Formula  Symmetry  System  Theory  Remark  Residual electrical resistivity of the up-spin subband alone (initial moments taken as spin up) [μΩ-cm]  Residual electrical resistivity of the down-spin subband alone (initial moments taken as spin up) [μΩ-cm]
orthorhombic dicobalt silicide (Co2Si)  Pnma, no. 62  Co lattice sites left vacant at random, 3.1 per 100 lattice sites, or 5% of the Co sites, begun with parallel moments, atoms at rest, averaged over directions  r²SCAN + Kubo-Greenwood on PBEsol geometries  the extrapolation to zero broadening is over 20% unsure; may be somewhat high, as the method gives the perfect crystal a resistivity too; unreliable and perhaps mostly an artifact, as the method gives even the perfect crystal a sizable resistivity; the host has few or slow carriers, so it may be off severalfold; functionals differ widely on it; any ferromagnetism of this host is weak, and may not be real; this functional tends to overestimate metals' moments  100  270